Calculated properties

When Nb7Mo2Pd intermetallic (space group R-3m, no. 166) (wavelength: 633, thickness: 10) is calculated with DFT (r2SCAN), the ⟨σ_abs⟩/V over the 400–700 nm band for a small sphere in H₂O is 12.0 μm² per μm³, the ⟨σ_abs⟩/V over the 700–1350 nm band for a small sphere in H₂O is 2.4 μm² per μm³ and the average interband ε2 from 800 to 2500 nm is 79.9. We ran DFT (r2SCAN) on costibite (cobalt antimony sulfide) and found that its ⟨σ_abs⟩/V over the 400–700 nm band for a small sphere in H₂O is 8.3 μm² per μm³. When the hafnium niobium carbide HfNb2C3 (space group P-3m1, no. 164) (wavelength: 633, thickness: 10) is calculated with DFT (PBEsol), the ⟨σ_abs⟩/V over the 400–700 nm band for a small sphere in H₂O is 13.5 μm² per μm³, the ⟨σ_abs⟩/V over the 700–1350 nm band for a small sphere in H₂O is 9.0 μm² per μm³ and the average interband ε2 from 800 to 2500 nm is 28.2. When Rh5Cd2In37 intermetallic (space group P422, no. 89) (wavelength: 633, thickness: 10) is calculated with DFT (r2SCAN), the ⟨σ_abs⟩/V over the 400–700 nm band for a small sphere in H₂O is 11.0 μm² per μm³, the ⟨σ_abs⟩/V over the 700–1350 nm band for a small sphere in H₂O is 2.7 μm² per μm³ and the average interband ε2 from 800 to 2500 nm is 73.7. We ran DFT (PBEsol) on the gold gallium antimonide Au5Ga4Sb3 (space group R-3m, no. 166) (wavelength: 633, thickness: 10) and found that its ⟨σ_abs⟩/V over the 400–700 nm band for a small sphere in H₂O is 11.0 μm² per μm³, its ⟨σ_abs⟩/V over the 700–1350 nm band for a small sphere in H₂O is 2.1 μm² per μm³ and its average interband ε2 from 800 to 2500 nm is 74.6. When BaPt2Al2 intermetallic (space group I4/mmm, no. 139) (wavelength: 633, thickness: 10) is calculated with DFT (PBEsol), the ⟨σ_abs⟩/V over the 400–700 nm band for a small sphere in H₂O is 27.0 μm² per μm³, the ⟨σ_abs⟩/V over the 700–1350 nm band for a small sphere in H₂O is 4.2 μm² per μm³ and the average interband ε2 from 800 to 2500 nm is 36.9. When layered LiTiO2 (wavelength: 633, thickness: 10) is calculated with DFT (PBEsol), the ⟨σ_abs⟩/V over the 400–700 nm band for a small sphere in H₂O is 23.3 μm² per μm³, the ⟨σ_abs⟩/V over the 700–1350 nm band for a small sphere in H₂O is 12.5 μm² per μm³ and the average interband ε2 from 800 to 2500 nm is 0.4. We ran DFT (PBEsol) on ScGa2Al3 intermetallic (space group P4/mmm, no. 123) (wavelength: 633, thickness: 10) and found that its ⟨σ_abs⟩/V over the 400–700 nm band for a small sphere in H₂O is 7.5 μm² per μm³, its ⟨σ_abs⟩/V over the 700–1350 nm band for a small sphere in H₂O is 2.6 μm² per μm³ and its average interband ε2 from 800 to 2500 nm is 71.0. We ran r²SCAN+rVV10 on Lu2SnI2 (space group P-3m1) and found that its ⟨σ_abs⟩/V over the 400–700 nm band for a small sphere in H₂O is 10.9 μm² per μm³. When NaBaNiGa intermetallic (space group Cmcm, no. 63) (wavelength: 633, thickness: 10) is calculated with DFT (r2SCAN), the ⟨σ_abs⟩/V over the 400–700 nm band for a small sphere in H₂O is 40.0 μm² per μm³, the ⟨σ_abs⟩/V over the 700–1350 nm band for a small sphere in H₂O is 9.2 μm² per μm³ and the average interband ε2 from 800 to 2500 nm is 33.4. We ran r²SCAN+rVV10 on SbTe (space group P-3m1, no. 164) and found that its ⟨σ_abs⟩/V over the 400–700 nm band for a small sphere in H₂O is 7.1 μm² per μm³. When Au2Zn2Sb (space group I4/mmm) (wavelength: 633, thickness: 10) is calculated with DFT (PBEsol), the ⟨σ_abs⟩/V over the 400–700 nm band for a small sphere in H₂O is 10.9 μm² per μm³, the ⟨σ_abs⟩/V over the 700–1350 nm band for a small sphere in H₂O is 3.2 μm² per μm³ and the average interband ε2 from 800 to 2500 nm is 42.5. When MgPd2Cd2 intermetallic (space group I4/mmm, no. 139) (wavelength: 633, thickness: 10) is calculated with DFT (PBEsol), the ⟨σ_abs⟩/V over the 400–700 nm band for a small sphere in H₂O is 29.2 μm² per μm³, the ⟨σ_abs⟩/V over the 700–1350 nm band for a small sphere in H₂O is 2.5 μm² per μm³ and the average interband ε2 from 800 to 2500 nm is 21.6.